Q: What does DFT (LDA) give for GaIn₂N₂As (No. 156)?
A: The E_form is -0.17 eV per atom.

Task: estimate the PET-OMat-S (machine-learned potential) result for WRuHfN₃ (No. 107).
Answer: E_form -0.39 eV per atom

Q: What does DFT-r2SCAN give for Al₂CuAgS₄ (No. 82) (remark: doubtful: it includes the strain energy of another functional's geometry)?
A: The E_form is -0.94 eV per atom.

Task: estimate the PET-OMAD-S (machine-learned potential) result for HfZr2CN2 (C2) (C2 order with 50% unlike pairs).
Answer: E_form -1.69 eV per atom